Task: estimate the r²SCAN+rVV10 result for an individual Sn atom on the (110) surface of Nb.
Answer: shortest distance to an Nb atom at the transition state of the lowest-barrier hop 2.81 Å, saddle-point height over the outermost atom of the clean surface, lowest-energy hopping path 2.26 Å, Bader charge at the transition state for the most favourable hop -0.37 e and abs(m<sub>s</sub>) of the adatom from Hirshfeld partitioning, saddle point of the lowest-barrier hop 0.00 μ_B